First-principles data

Si₂=N• dangling bond with added H near the polar-face Si3N4/GaN interface, 5.4 Å inside the a-Si3N4 layer, measured from interface 1 with the Ga-face (0001) of GaN; HSE06 (remark: one site in one model; shallow levels aren't counted; a lower structure may be missing; a form with H as a separate proton is probably lower); stable charge state for EF from EV to EC in GaN: 0.00 e